r2SCAN with HSE06 band edges predicts that H_i in CdGaON (Pca21) (under the most favorable growth conditions for the defect) has a formation energy in the +1 charge state with the Fermi level at the valence band maximum of -0.61 eV and a formation energy in the 0 charge state with the Fermi level at the valence band maximum of 1.03 eV.

r2SCAN with HSE06 band edges gives F_O in Cd3(AsO4)2 (cadmium orthoarsenate) (P21/c) (at (0.12, 0.56, 0.11) on a 4e lattice site) a (+1/-1) charge transition level above the VBM of 2.91 eV and a (+1/-1) charge transition level below the CBM of 0.60 eV.

DD-RSH-CAM predicts that Ge_P in SrP3 (C2/m) (Wyckoff position 4i (0.42, 0, 0.13)) has an acceptor ionization energy (0/-1) of 0.04 eV and a (0/-1) charge transition level below the CBM of 0.94 eV.

r2SCAN+rVV10 predicts that MnSbS2Cl (Pnma) has a heat of formation of -0.91 eV per atom.